DFT results

formula  symmetry  functional  result  experiment
P  P2/m  vdW-DF  bulk elastic modulus 25 GPa  P (black, Cmce): bulk modulus 30.4 GPa (298 K, isothermal)
Zn5Pb3S6Se2  P3m1  EV93  theoretical energy band gap 0.00 eV  -